DFT (PBEsol) gives the (001) facet of Mn1 P1 Rh1 in Pnma (14.0 Å thick film) an average distance from each atom to its closest neighbor of 2.317 Å, a distance between the top and bottom atomic planes of the slab of 12.59 Å and a min. internuclear distance of 2.245 Å. hybrid DFT (HSE06) gives a neutral N vacancy in N1 O1 Ta1 in I4_1md (30-atom host supercell) a calculated widest band gap in the vicinity of the Fermi level of 1.491 eV and a calculated energy gap between occupied and unoccupied states of 0.000 eV. Experiment gives undoped N1 O1 Ta1 (P21/c) a band gap of 2.4 eV. MS-PBEl predicts that a (101) film of SrNi2Ga2 (about 12 Å thick (on the ordered crystal's own axes)) has a N(E) within ~0.2 eV of E_F of 0.543 states/eV per atom. SOGGA gives a sheet of Hf2ZrTi2S10 in C2/m (1 layer) (remark: doubtful: it includes the strain energy of another functional's geometry) an E_f of -1.43 eV atom⁻¹. DFT (LDA) predicts that the (11-20) facet of In1 N1 Ti2 in R-3m (4.6 Å thick film) has a WF of 3.60 eV. HSE12s gives substitutional O on the N site (site 1 of 2) in Al1 N3 Zr4 in P6_3/mmc (on 1 of 18 sublattice sites) a N(E) within ~0.4 eV of E_F of 0.251 states/eV per atom. DFT (PBEsol) predicts that a neutral Y antisite on the Ca site in Au3 Ca2 Y1 in Cmmm (relative to the pure elements, supercell of 24 atoms) has a defect formation energy of -0.29 eV. hybrid DFT (HSE06) gives substitutional Mn on the Ti site (site 2 of 3) in Ru6 Ti5 Zn1 in C2/m (on 1 of 10 sublattice sites) (remark: doubtful: it includes the strain energy of another functional's geometry) a substitution energy of 2.15 eV.